First-principles data

Te incorporated on As or P sites at the In₀.₅Al₀.₅As/InP(001) heterojunction interface, sheet concentration of 1.43×10¹⁴ atoms/cm²
functional: HSE
interfacial segregation energy relative to bulk InP: -0.01 eV
interfacial segregation energy relative to bulk In₀.₅Al₀.₅As: -0.08 eV
partitioning energy (bulk In₀.₅Al₀.₅As minus bulk InP): 0.07 eV

rhombohedral LaAlO₃ (101̄4)/tetragonal CdZnTe₂ (100) [zincblende (110)]
functional: r2SCAN+rVV10
work of separation W_sep: 0.72 J/m²
minimum atom–atom distance between film and substrate: 1.95 Å
interface dipole (ID): -0.93 eV

cubic TiC (100)/tetragonal YSi₂ (001)
functional: r2SCAN+rVV10
work of separation W_sep: 2.25 J/m²
minimum atom–atom distance between film and substrate: 1.81 Å
contact potential difference: 0.12 eV

interface between ZrRu and 6H-SiC (0001̄)
functional: r²SCAN
interfacial energy: 1.79 J/m²

amorphous P₀.₇Ta₀.₃O₂.₅/GaN heterojunction
functional: dielectric-dependent PBE0
remark: a learned potential made the glass
calculated energy gap of the insulator: 6.700 eV

GaAs/Zn0.375Cd0.625S on GaAs(110)
functional: HSE06+SOC
remark: this method failed a lab check: barrier for electrons
conduction band lineup (second layer measured from the first layer): -0.336 eV

crystalline AlCu on amorphous HfO2
functional: r²SCAN
remark: a learned potential made the glass
vacuum work function of the electrode cleaved from the insulator: 4.316 eV
unrelaxed W_sep: 1.873 J/m²

interface between TiAl₂ and AlP (110)
functional: r²SCAN
interfacial energy: 1.37 J/m²